Formula; Symmetry; System; Method; Remark; ΔEf [eV]
monoclinic ordered W0.25Mo0.75S0.5Se1.5; Cm; neutral Mo vacancy (site 1 of 3), 24-atom cell, from the pure elements; PET-OMat-S+D3(BJ) (machine-learned potential); -; 5.31
trigonal Hf2ZrTa3N6; P3m1; neutral Hf-on-Ta antisite (site 1 of 3), 48-atom cell, from the pure elements; PBEsol; -; -1.07
L10 CoPt; P4/mmm; neutral Co vacancy, 32-atom cell, Co-rich; PBEsol; -; 1.42
monoclinic Mg3Mn2O5; C2/m; neutral Mn-on-Mg antisite (site 1 of 2), 30-atom cell, from the pure elements; PBEsol; not the ground state; 3.32
monoclinic ordered Ge1.5Si1.5N4; Pm; neutral Ge vacancy (site 2 of 3), 28-atom cell, from the pure elements; PBEsol; -; 9.40
rhombohedral ordered Ga0.5Al0.5P; R3m; neutral Ga-on-Al antisite (site 1 of 2), under -2.4% of biaxial strain in the (0001) plane ({111} on the underlying cubic axes), 32-atom cell, from the pure elements; r2SCAN; doubtful: it includes the strain energy of another functional's geometry; 0.46
dhcp aluminum; P63/mmc; neutral vacancy (site 1 of 2), 48-atom cell, from the pure elements; PBEsol; -; 0.63
θ-Al2Cu; -; neutral interstitial N, 24-atom cell, Al-rich; PBEsol; -; -1.23
rhombohedral Al5BN6; R3; neutral interstitial B, 48-atom cell, from the pure elements; SevenNet-0 (machine-learned potential); -; 2.20
trigonal SnSi2CGe2; P3m1; neutral Sn-on-Ge antisite (next to 4 Si), 24-atom cell, from the pure elements; PBEsol; -; 0.86
trigonal ZrSnS3Se; P3m1; neutral S-on-Sn antisite, 24-atom cell, from the pure elements; MACE-MPA-0 (machine-learned potential); doubtful: it includes the strain energy of another functional's geometry; 3.24
CdZnS2; R3m; neutral Cd interstitial, 28-atom cell, from the pure elements; PBEsol; -; 2.71
ThSi2; I41/amd; neutral Si vacancy, 30-atom cell, Th-rich; PET-MAD-S 1.6 (machine-learned potential); -; -0.70
Cd4SSeTe2; R3m; neutral Cd vacancy (next to 1 S and 3 Se), 32-atom cell, from the pure elements; PBE; doubtful: it includes the strain energy of another functional's geometry; 2.65
tetragonal AgInFe4O8; I-4m2; neutral O vacancy (next to 1 Ag and 3 Fe), 28-atom cell, from the pure elements; PBEsol; -; 2.00
NbWS4; P-6m2; neutral S vacancy (next to 3 W), 24-atom cell, from the pure elements; PET-MAD-S 1.6 (machine-learned potential); doubtful: it includes the strain energy of another functional's geometry; 3.77
L12 NiPt3; Pm-3m; neutral interstitial O, 32-atom cell, Pt-rich; PBEsol; doubtful; 2.47
SiGe; I-4m2; neutral Ge vacancy (next to 4 Ge), 30-atom cell, Si-rich; PBE; doubtful: it includes the strain energy of another functional's geometry; 2.17
orthorhombic palladium disulfide; Pbca; neutral Pd-on-S antisite, 24-atom cell, S-rich; LDA; -; 2.92
2H-niobium disulphide; -; neutral interstitial B, 24-atom cell, Nb-rich; rev-vdW-DF2; -; -0.24
orthorhombic ordered AlP0.5As0.5; Pmn21; neutral interstitial H, 32-atom cell, from the pure elements; PET-OMat-S (machine-learned potential); -; 1.43
monoclinic ordered Hg0.4Zn0.6S0.4Se0.6; Cm; neutral Hg vacancy (next to 3 S and 1 Se), 30-atom cell, from the pure elements; PBE; doubtful: it includes the strain energy of another functional's geometry; 1.30
HfTiN; Pmn21; neutral N interstitial, 24-atom cell, from the pure elements; MACE-MPA-0 (machine-learned potential); -; -3.12
VBC; P-6m2; neutral C vacancy, 36-atom cell, from the pure elements; PET-OMat-S (machine-learned potential); -; -0.39